Compound  Symmetry  System  Theory  Mean bond length at the Sn site for 10-fold coordination [Å]
Co2Ni2SnSi (cobalt nickel tin silicide)  Pmc2_1  1/1 superlattice  GGA-PBEsol  2.553